| Formula | Space group | Case | Functional | Remark | Result |
|---|---|---|---|---|---|
| layered hexagonal (held flat) Al0.75Sc0.25N with Be on 12.5% of the cation sites and compensating vacancies on 4.17% of the N sites | - | stress-free, one quasi-random Al30Sc12Be6N46 cell | r2SCAN+rVV10 | not checked against measurements | unit-cell parameter a 3.371 Å; c-axis lattice parameter 4.218 Å |
| ZrN | Fm-3m | Zr vacancy hopping, self-diffusion, μ limits set by elemental reference phases or by vacancy formation energy reaching zero, no competing compounds included | r²SCAN | this method missed its lab check; diffusion in real samples may be far faster | Q with thermal equilibrium vacancies (Zr-rich limit) 6.67 eV; Q with thermal equilibrium vacancies (N-rich limit) 4.45 eV |
| Ru | P6_3/mmc | tungsten on a ruthenium site at a coherent twin boundary (CTB) on (10-12) | r²SCAN | not checked against measurements | segregation energy E_seg at the fault-plane site with the smaller atomic volume, negative if segregation is favourable -0.003 eV; E_seg at the most stable site near the fault, negative for binding -0.214 eV |
| bixbyite In2O3 | Ia-3 | H on O's site, charge +1, no free-carrier scattering, 1e20 defects/cm³ | PBEsol (partly with r2SCAN force constants) + T-matrix and Boltzmann transport | the same calculation in r2SCAN missed its lab check on dopants that give free carriers; the defect's scattering is probably a little low; rough, as an atom is too loosely held to be harmonic | kL (T = 300 K, boundary scattering length 20 nm) 3.22 W/m-K; kL (T = 300 K, boundary scattering length 100 nm) 4.92 W/m-K; kL (T = 300 K, boundary scattering length 1000 nm) 7.79 W/m-K |
| wurtzite AlN co-doped with Ca on 2.08% of cation sites and O on 2.08% of anion sites | - | fully relaxed, single Al47CaN47O SQS | HSE | this method missed its lab check | calculated band gap (counting any defect levels) 5.26 eV |
| non-crystalline In-Ga oxide of metal composition In:Ga = 3:1 | - | Ga atom (bonded to 4 O; 2.66 Å from the defect) at an O vacancy holding one H (charge +1; as H on metal; the missing O was bonded to 1 In and 2 Ga; nearest metals Ga at 1.7 Å, In at 2.2 Å, Ga at 2.4 Å, Ga at 2.7 Å and Ga at 3.5 Å) | LAK on r2SCAN geometries | such values missed their lab check; a learned potential made the glass | ⁷¹Ga NMR quadrupolar coupling parameter C_Q -8.7 MHz |
| dissociation of aqueous [Hf(C6H4O2)(OH)2(H2O)2] into H⁺ and [Hf(C6H4O2)(OH)3(H2O)]⁻ | - | ligand, in any protonation state: catecholate | ωB97M-V/SMD//B3LYP-D4 with no outer waters and a literature proton hydration energy | this method missed its lab check; the method's mean absolute error on like measurements is 4.1 log units | pKa (25 °C) 3.8; standard molar Gibbs energy of reaction at 25 °C 21.6 kJ mol⁻¹ |
| gaseous Zr(NHEt)(NMe2)3 | - | - | PBE0-D3(BJ) | - | shortest Zr-N bond length (center to ligand) 2.042 Å; maximum Zr-N distance between the central atom and its ligands 2.063 Å; partial charge on the central Zr from IAO population analysis 1.39 e; Bader charge of the central Zr atom 2.40 e |
| amorphous phase of In-Ga-Zn-O with 2:1:1 cation stoichiometry | - | O atom (bonded to 1 In and 2 Ga; 2.89 Å from the defect) at an O vacancy (charge 0; the missing O was bonded to 1 In, 1 Ga and 2 Zn; nearest metals In at 1.5 Å, Ga at 1.8 Å, Zn at 1.8 Å, Zn at 2.8 Å and Ga at 3.7 Å) | HSE06 on r2SCAN geometries | such values missed their lab check; a learned potential made the glass | ¹⁷O QCC (C_Q) 5.83 MHz |
| gaseous SiCl2(OH2) | - | name: aquadichlorosilicon | binary-encounter-Bethe (BEB) theory on Hartree-Fock orbitals with an ωB97M-V threshold | not checked against measurements | 70 eV total electron ionisation (EI) cross-section 11.6 Å²; 100 eV total electron ionisation (EI) cross-section 11.2 Å²; 200 eV total electron ionisation (EI) cross-section 8.65 Å²; 500 eV total electron ionisation (EI) cross-section 4.99 Å²; 1000 eV total electron ionisation (EI) cross-section 3.00 Å² |
| the gas-phase dissociative electron attachment e⁻ + Ge(CH2SiMe3)Cl3 → Ge(CH2SiMe3)Cl2⁻ + Cl | - | - | B2GP-PLYP-D3(BJ)//ωB97X-D3(BJ) | not checked against measurements | minimum energy thermochemically required for the reaction at 0 K 1.10 eV |
| gas-phase reaction CoHI → Co + HI | - | - | CCSD(T)//ωB97M-V | not checked against measurements; spin-orbit coupling is treated only roughly; a large T1 diagnostic | enthalpy of activation at 298 K (one step) 220.4 kJ mol⁻¹ |